Simulation summary

*CH3C(CH3)OH → *CH3C(CH3)O + *H over Mo(110) by RPBE//rev-vdW-DF2 => reaction barrier measured from the adsorbed reactant 0.63 eV
the reaction CCCCC* → CCC* + C2* on Ru(0001) by rev-vdW-DF2 (remark: this method missed its lab check; the barrier may be too low, as DFT didn't follow the whole path) => reaction barrier measured from the adsorbed reactant 1.20 eV